First-principles data

| Crystal | Symmetry | System | Functional | Remark | Result |
|---|---|---|---|---|---|
| HfO4Zr | Pc | Si-vacancy pair (Si_Hf–V_Hf), polar orthorhombic phase, Hf and Zr in alternate (001) planes, charge -4, C1 symmetry | RPBE at r2SCAN's lattice | - | length of the shortest Si–O bond at the defect center 1.591 Å |
| a-Si2N2O carrying 1.7 NH2, 3.4 OH and 3.4 NH groups per square nanometre | - | surface Si atom (bonded to O and 3 N, and to O of the adsorbate; 1.9 Å below the adsorbate-free surface's top heavy atom) beside intact adsorbed hexafluoroacetylacetone (enol), coverage 0.85 per nm² | r2SCAN+rVV10 | one small patch, and a learned potential made the glass; the surface is metastable, as it has a lower form; at best metastable, as a reacted form is lower | r(Si-O) 1.64 Å; minimum Si–N bond length 1.77 Å; largest bond length d(Si–N) 1.93 Å; r(Si_surf–O_ads) 1.81 Å |